DFT results

HSE06 hybrid DFT predicts that an iron dopant on an aluminum site (Fe_Al) (site 3 of 3) in Co5NiAl6 (#10) (1 in 18) has a density of states within about 0.4 eV of the Fermi level of 0.292 states/eV per atom, a spin polarisation near the Fermi level of -5.50 %, a net spin moment of the cell of 15.69 μB and a largest spin moment on one atom of 3.305 μB.